Computed values

r²SCAN predicts that Cu4Se5S [Pmmn, #59] has a mean atomic volume of 19.3 Å³ per atom.

r2SCAN+U predicts that trirutile CoSb2O6 has a shear elastic modulus of 98 GPa and a Young's modulus of 254 GPa.

HSE gives SnRhCuS4 [Imma, #74] a lattice contribution to the a-axis thermal conductivity at 300 K (HSE06 + BTE) of 6.92 W/m·K, a HSE06 phonon thermal conductivity in the b direction at 300 K from Boltzmann transport theory of 6.49 W/m·K, a BTE-predicted c-direction phonon thermal conductivity κph at 300 K in HSE06 of 6.23 W/m·K, a MFP below which phonons contribute 50% of κ_lat at 300 K (HSE06, BTE) of 96.8 nm, an average isotopically pure lattice thermal conductivity at 300 K (BTE, HSE06) of 6.62 W/m·K and a relative contribution of four-phonon processes to the scattering of heat-carrying modes at 300 K, from the Boltzmann transport equation with HSE06 of 9.8 %.

Meep, on r2SCAN with the gap of HSE06 gives Li3AlMo2O14As2 [P-1, #2] a flat-lens zone efficiency η under 532 nm illumination of 27 %.